Calculated properties

[r2SCAN+D3(BJ)] triclinic C₁₄H₁₄N₄Se₆ (#2): density of states N(E) averaged over approximately EF ± 0.4 eV = 0.130 states/eV per atom
[GGA-PBEsol] monoclinic MnPd₄Pt (#12), (001)-plane biaxial strain: +1%: density of states N(E) averaged over approximately EF ± 0.4 eV = 1.098 states/eV per atom, largest local spin magnetic moment μ_spin = 3.922 μB, elastic strain energy = 3.315 meV atom⁻¹, average in-plane stress (tensile positive) = 3.381 GPa
[r²SCAN] tetragonal CrRh₂Pb (#139), (001)-plane biaxial strain: -1%: density of states N(E) averaged over approximately EF ± 0.4 eV = 0.533 states/eV per atom, largest local spin magnetic moment μ_spin = 3.351 μB, elastic strain energy = 1.953 meV atom⁻¹, average in-plane stress (tensile positive) = -2.029 GPa
[LAK] trigonal SnNb₃Se₆Te₂ (#156), P = 4.5 GPa: density of states N(E) averaged over approximately EF ± 0.4 eV = 0.535 states/eV per atom
[HSE] tetragonal Fe₆Cu₃PdNi₂ (#123): density of states N(E) averaged over approximately EF ± 0.4 eV = 0.397 states/eV per atom, spin polarisation in the vicinity of the Fermi level = -49.34 %, largest local spin magnetic moment μ_spin = 3.229 μB
[mBEEF] cubic Cu₆MoO₈ (#200), -3.6% strain applied along the [110] axis: density of states N(E) averaged over approximately EF ± 0.4 eV = 0.733 states/eV per atom
[GGA-PBEsol] monoclinic FeZn₁₃ (#12), (001)-plane biaxial strain: +1.2%: density of states N(E) averaged over approximately EF ± 0.4 eV = 0.284 states/eV per atom, average in-plane stress (tensile positive) = 2.151 GPa
[EV93] tetragonal FePt₃Ni₁₂ (#123): density of states N(E) averaged over approximately EF ± 0.4 eV = 1.212 states/eV per atom, spin polarisation in the vicinity of the Fermi level = -60.11 %, largest local spin magnetic moment μ_spin = 2.905 μB